{"compound": "Y3Ru4Al12", "space_group": "P63/mmc", "method": "DFT (r2SCAN)", "compression modulus [GPa]": 131}
{"compound": "Y6BiSb2As3", "space_group": "C2/m", "method": "r²SCAN+rVV10", "lightness (L*)": 66, "a*": 2, "CIE b*": 0.00, "C*": 2}
{"compound": "SrGa", "space_group": "Cmcm", "method": "DFT (r2SCAN)", "formation energy [eV per atom]": -0.45}
{"compound": "NbNi4Zn", "space_group": "F-43m", "method": "DFT (r2SCAN)", "bare Drude plasma energy [eV]": 3.23, "lowest-energy plasmon [eV]": 15.34, "Q_LSP (−ε′/ε″) at 633 nm": 0.10, "solar absorptivity of the opaque material [%]": 35, "visible transmittance T_vis at a film thickness of 10 nm [%]": 18, "mean ε2 over 800–2500 nm (interband only, no Drude term)": 61}